interstitial hydrogen near the interface between amorphous SiO2 and the underlying amorphous InGaZnO4, z = 4.1 Å into a-SiO2 (z = 0 at interface 2), nearest bonded atoms 1 O at q = +1 and 1 Si at q = -1; HISS (remark: one site in one model; shallow levels aren't counted); stable charge state q for any EF in the a-InGaZnO4 gap: 1 e